Calculated properties

Q: What does HSE06 hybrid DFT give for IrNi (P4/mmm)?
A: The DOS within ~0.2 eV of EF is 0.641 states/eV per atom and the Fermi-surface average of vF is 7.037 10⁵ m/s.

Task: estimate the HSE06 hybrid DFT result for CaPdZnGe (R3m).
Answer: DOS within ~0.2 eV of EF 0.368 states/eV per atom and Fermi-surface average of vF 6.814 10⁵ m/s

Q: What does DFT (PBEsol) give for Ni2Cu2Ge (P-3m1) (fixed Ni2Zn2Ge cell)?
A: The DOS within ~0.2 eV of EF is 0.581 states/eV per atom, the direction-averaged Drude plasma frequency is 5.816 eV, the ħω_p,ab is 6.014 eV, the ωp ∥ c is 5.397 eV, the directionally averaged resistivity–mean free path product is 8.219 10⁻¹⁶ Ω m² and the basal-plane resistivity scaling figure of merit (ρ0λ) is 7.844 10⁻¹⁶ Ω m².

Task: estimate the DFT (PBEsol) result for YHfCu4Al2 (P-6m2).
Answer: DOS within ~0.2 eV of EF 0.369 states/eV per atom, modulus of rigidity (Hill average) 61.24 GPa, VRH-averaged elastic modulus E 156.6 GPa, c11 215.8 GPa, c12 81.42 GPa and c13 72.31 GPa

Task: estimate the TM result for TiNbWCu (Pmmm).
Answer: DOS within ~0.2 eV of EF 0.865 states/eV per atom and Fermi-surface average of vF 3.631 10⁵ m/s

Task: estimate the DFT (PBEsol) result for RuCo3 (R-3m).
Answer: DOS within ~0.2 eV of EF 1.351 states/eV per atom, Fermi-surface average of vF 3.022 10⁵ m/s, electron spin polarization in an energy window around EF -34.06 % and largest on-site spin moment 1.674 Bohr magnetons

Q: What does HSE06 hybrid DFT give for TaW2MoP4 (C2)?
A: The DOS within ~0.2 eV of EF is 0.441 states/eV per atom.

Task: estimate the HSE12s result for Zn3Al (R-3m) (fixed Au3Al cell) (remark: doubtful).
Answer: DOS within ~0.2 eV of EF 0.253 states/eV per atom and Fermi-surface average of vF 11.31 10⁵ m/s

Q: What does MS2 give for CaLuNi2As2 (P-3m1)?
A: The DOS within ~0.2 eV of EF is 0.411 states/eV per atom.

Q: What does DFT (PBEsol) give for LaRh2Zn3 (P6/mmm)?
A: The DOS within ~0.2 eV of EF is 0.526 states/eV per atom, the modulus of rigidity (Hill average) is 38.81 GPa, the VRH-averaged elastic modulus E is 105.4 GPa, the c11 is 147.9 GPa, the c12 is 97.27 GPa and the c13 is 105.5 GPa.

Task: estimate the DFT-LDA result for Z-phase TaCrN (P4/nmm).
Answer: DOS within ~0.2 eV of EF 0.361 states/eV per atom

Q: What does mBEEF give for PtCu2Al2 (Cm)?
A: The DOS within ~0.2 eV of EF is 0.251 states/eV per atom.

Q: What does DFT (PBEsol) give for HfRuTiSi2 (I-4m2)?
A: The DOS within ~0.2 eV of EF is 0.557 states/eV per atom, the modulus of rigidity (Hill average) is 57.59 GPa, the VRH-averaged elastic modulus E is 156.1 GPa, the c11 is 228.4 GPa, the c12 is 145.9 GPa and the c13 is 143.1 GPa.

Task: estimate the HISS+SOC result for ScAgCuIn (F-43m).
Answer: DOS within ~0.2 eV of EF 0.265 states/eV per atom and Fermi-surface average of vF 8.015 10⁵ m/s

Task: estimate the SCAN result for Ta2Ti2GeSi (P4mm).
Answer: DOS within ~0.2 eV of EF 0.529 states/eV per atom

Task: estimate the r2SCAN-L result for LaPdSi (P-6m2).
Answer: DOS within ~0.2 eV of EF 0.772 states/eV per atom and Fermi-surface average of vF 3.672 10⁵ m/s

Task: estimate the LDA (VWN) result for cubic perovskite BaMoO3 (+0.5% uniaxial strain parallel to [001]).
Answer: DOS within ~0.2 eV of EF 0.380 states/eV per atom

Task: estimate the optB88-vdW result for Ir2NiPt2 (R-3m).
Answer: DOS within ~0.2 eV of EF 1.457 states/eV per atom, electron spin polarization in an energy window around EF -17.13 % and largest on-site spin moment 0.365 Bohr magnetons

Q: What does HSE03 give for SrTi2N3 (Immm)?
A: The DOS within ~0.2 eV of EF is 0.300 states/eV per atom.

Q: What does WC give for AuInSb (P3m1)?
A: The DOS within ~0.2 eV of EF is 0.492 states/eV per atom and the Fermi-surface average of vF is 10.38 10⁵ m/s.

Task: estimate the HSE06 hybrid DFT result for Eu2HfZrP4 (P2/m) (remark: not the ground state).
Answer: DOS within ~0.2 eV of EF 0.110 states/eV per atom, electron spin polarization in an energy window around EF 35.25 % and largest on-site spin moment 6.871 Bohr magnetons

Q: What does DFT (PBEsol) give for TiPdGeSi (Pmn21)?
A: The DOS within ~0.2 eV of EF is 0.481 states/eV per atom, the modulus of rigidity (Hill average) is 53.38 GPa, the VRH-averaged elastic modulus E is 142.0 GPa, the ν_VRH is 0.330, the vL (polycrystal) is 5.582 km/s and the transverse sound velocity vt of the polycrystalline aggregate is 2.810 km/s.

Q: What does r2SCAN meta-GGA give for Ru2PtPd (P4/mmm) (fixed Fe2PtPd cell)?
A: The DOS within ~0.2 eV of EF is 1.312 states/eV per atom and the Fermi-surface average of vF is 4.246 10⁵ m/s.

Task: estimate the LDA (VWN) result for Zr2InC (R-3m).
Answer: DOS within ~0.2 eV of EF 0.306 states/eV per atom and Fermi-surface average of vF 5.174 10⁵ m/s

Task: estimate the r2SCAN+SOC result for ZrNi4Ag (F-43m) (+1.2% biaxial strain in the (001) plane).
Answer: DOS within ~0.2 eV of EF 0.633 states/eV per atom, energy relative to the unstrained structure 3.486 meV atom⁻¹ and direction-averaged in-plane stress σip (positive for tension) 3.477 GPa

Q: What does MS-PBEl give for Rh2Al2Sn (P-3m1) (fixed Rh2In2Sn cell)?
A: The DOS within ~0.2 eV of EF is 0.476 states/eV per atom.

Q: What does DFT (PBEsol) give for SrLaIr (Cmcm)?
A: The DOS within ~0.2 eV of EF is 0.702 states/eV per atom, the modulus of rigidity (Hill average) is 14.87 GPa, the VRH-averaged elastic modulus E is 39.42 GPa, the ν_VRH is 0.325, the vL (polycrystal) is 2.802 km/s and the transverse sound velocity vt of the polycrystalline aggregate is 1.427 km/s.

Task: estimate the WC result for SrPdCuGe2 (I-4m2) (under an applied pressure of 16 GPa).
Answer: DOS within ~0.2 eV of EF 0.448 states/eV per atom

Q: What does r2SCAN meta-GGA give for BaLaNi2Ru2Ge4 (C222)?
A: The DOS within ~0.2 eV of EF is 0.542 states/eV per atom.

Q: What does vdW-DF3-opt2 give for PdSb2 (Pnnm)?
A: The DOS within ~0.2 eV of EF is 0.396 states/eV per atom.

Task: estimate the AM05 result for Pd2Cd5Au (Cmmm).
Answer: DOS within ~0.2 eV of EF 0.330 states/eV per atom

Task: estimate the rVV10 result for CuGeAsS (R3m).
Answer: DOS within ~0.2 eV of EF 0.080 states/eV per atom